We ran HSE06 on Co_Al (site 2 of 2) in D022 Al3V in I4/mmm, #139 (1 in 27) (remark: doubtful: the average over energy may be far from the value at the Fermi level itself, and can even change the other way) and found that its electronic DOS in a window of about ±0.4 eV centered on the Fermi energy is 0.164 states/eV per atom.
When fcc VH2 is calculated with TM, the electronic DOS in a window of about ±0.4 eV centered on the Fermi energy is 0.538 states/eV per atom.
We ran HSE06 on Ta_Nb in Au2Nb in P6/mmm, #191 (1 in 9) and found that its electronic DOS in a window of about ±0.4 eV centered on the Fermi energy is 0.252 states/eV per atom.
When B substituting for C (next to 3 Hf and 3 Nb) in Hf2Nb2Ti3C7 in R-3m (14.3% B) is calculated with PBEsol, the electronic DOS in a window of about ±0.4 eV centered on the Fermi energy is 0.236 states/eV per atom.
When V_Te^0 in Ni2Y2Te in P-6m2, #187 (35-atom cell) is calculated with PBEsol, the electronic DOS in a window of about ±0.4 eV centered on the Fermi energy is 0.918 states/eV per atom.
When a neutral Al vacancy in Sc5Ag4Al in P4/mmm (40-atom cell) is calculated with r2SCAN+D3(BJ), the electronic DOS in a window of about ±0.4 eV centered on the Fermi energy is 0.827 states/eV per atom.
When Ga_Si (next to 4 Mn and 1 Si) in FeMnSi4 in P4/mmm, #123 (1 in 36) is calculated with PBEsol, the electronic DOS in a window of about ±0.4 eV centered on the Fermi energy is 0.521 states/eV per atom, the spin polarization ratio near the Fermi energy is -12.65 %, the net μ_spin per cell is 4.591 μ_B and the largest atomic spin magnetic moment is 0.515 μ_B.
When V_Ru^0 (site 3 of 3) in PdRu3Sc4 in P4/mmm, #123 (32-atom cell) is calculated with HISS, the electronic DOS in a window of about ±0.4 eV centered on the Fermi energy is 0.365 states/eV per atom.
We ran r2SCAN on H substituting for O (next to 1 Cu) in Ca2CuO3 in Immm (6.67% H) and found that its electronic DOS in a window of about ±0.4 eV centered on the Fermi energy is 0.172 states/eV per atom.
We ran BEEF-vdW on V_Al^0 (5-fold site) in Al11Sr3 in Immm, #71 (42-atom cell) and found that its electronic DOS in a window of about ±0.4 eV centered on the Fermi energy is 0.408 states/eV per atom.
We ran r2SCAN on V_Au^0 (site 1 of 3) in Al3AgAu4Ca2 in P-4m2, #115 (30-atom cell) and found that its electronic DOS in a window of about ±0.4 eV centered on the Fermi energy is 0.401 states/eV per atom.
When V_Ir^0 in AlIrLa in Pnma, #62 (24-atom cell) is calculated with HSE06, the electronic DOS in a window of about ±0.4 eV centered on the Fermi energy is 0.477 states/eV per atom.
We ran HSE06 on V_Rh^0 (site 1 of 2) in AuRh2La5 in Fmmm, #69 (32-atom cell) and found that its electronic DOS in a window of about ±0.4 eV centered on the Fermi energy is 0.944 states/eV per atom.
When MoTiW2Te8 in P-6m2, #187 is calculated with rVV10, the electronic DOS in a window of about ±0.4 eV centered on the Fermi energy is 0.313 states/eV per atom.
We ran LDA on Au substituting for Rh in ScMnRh2 in Fm-3m (1 in 16) and found that its electronic DOS in a window of about ±0.4 eV centered on the Fermi energy is 0.510 states/eV per atom, its spin polarization ratio near the Fermi energy is 31.88 % and its largest atomic spin magnetic moment is 3.606 μ_B.
We ran PBEsol on P substituting for Si (site 1 of 4) in TiSi4TaC6 in P3m1 (1 in 16) and found that its electronic DOS in a window of about ±0.4 eV centered on the Fermi energy is 0.179 states/eV per atom.
We ran HISS on InAu2Pd in P4/mmm, #123 and found that its electronic DOS in a window of about ±0.4 eV centered on the Fermi energy is 0.316 states/eV per atom.
When a neutral Co-on-Hf antisite in YHfCo4 in F-43m (24-atom cell) is calculated with r2SCAN, the electronic DOS in a window of about ±0.4 eV centered on the Fermi energy is 0.854 states/eV per atom, the spin polarization ratio near the Fermi energy is -45.62 % and the largest atomic spin magnetic moment is 1.848 μ_B.
We ran vdW-DF-cx on MoRh7 in Fm-3m and found that its electronic DOS in a window of about ±0.4 eV centered on the Fermi energy is 1.166 states/eV per atom.
We ran HLE17 on CoAl5 in I4/mcm and found that its electronic DOS in a window of about ±0.4 eV centered on the Fermi energy is 0.338 states/eV per atom.
When V_Gd^0 in MnGdSi in P4/nmm, #129 (24-atom cell) is calculated with PBEsol, the electronic DOS in a window of about ±0.4 eV centered on the Fermi energy is 0.909 states/eV per atom, the spin polarization ratio near the Fermi energy is -21.90 %, the net μ_spin per cell is 65.16 μ_B and the largest atomic spin magnetic moment is 7.096 μ_B.
We ran r2SCAN on Sn substituting for In in HfZrInAl in P4mm (1 in 8) and found that its electronic DOS in a window of about ±0.4 eV centered on the Fermi energy is 0.602 states/eV per atom.
We ran PBEsol on P substituting for Te (site 1 of 2) in Sc4AsTe3 in I4/mmm (1 in 12) and found that its electronic DOS in a window of about ±0.4 eV centered on the Fermi energy is 0.551 states/eV per atom.
When As substituting for S (next to 1 Hf and 2 Sn) in Hf2NbSnS8 in P2/m (1 in 16) is calculated with HSE06+D3(BJ), the electronic DOS in a window of about ±0.4 eV centered on the Fermi energy is 0.141 states/eV per atom.
When Ir3Ta in R-3m, #166 is calculated with HSE06, the electronic DOS in a window of about ±0.4 eV centered on the Fermi energy is 0.286 states/eV per atom.
When hexagonal Nb5Ge3 is calculated with LDA, the electronic DOS in a window of about ±0.4 eV centered on the Fermi energy is 0.751 states/eV per atom.
When P_S (5-fold site) in In3S4 in P-1, #2 (1 in 20) is calculated with LDA, the electronic DOS in a window of about ±0.4 eV centered on the Fermi energy is 0.194 states/eV per atom.
We ran r2SCAN on V_Ni^0 (next to 2 Ag, 1 Au, 3 In and 4 Ni) in In2Ag3AuNi6 in P3m1, #156 (36-atom cell) and found that its electronic DOS in a window of about ±0.4 eV centered on the Fermi energy is 0.969 states/eV per atom.
We ran r2SCAN on Y_Sc (next to 1 Fe, 6 Sc and 7 Zn) in Zn5FeSc6 in C2/m, #12 (1 in 12) and found that its electronic DOS in a window of about ±0.4 eV centered on the Fermi energy is 0.619 states/eV per atom.
We ran PBEsol on Y_In^0 in In3Au2PtY3 in P31m, #157 (27-atom cell) and found that its electronic DOS in a window of about ±0.4 eV centered on the Fermi energy is 0.531 states/eV per atom.
When Mn3Cr4CeO12 in Im-3, #204 is calculated with r2SCAN (remark: not the ground state), the electronic DOS in a window of about ±0.4 eV centered on the Fermi energy is 0.254 states/eV per atom, the spin polarization ratio near the Fermi energy is 76.71 % and the largest atomic spin magnetic moment is 3.863 μ_B.
When Cd_Zr in β-ZrSi (25% Cd) is calculated with r2SCAN, the electronic DOS in a window of about ±0.4 eV centered on the Fermi energy is 0.426 states/eV per atom.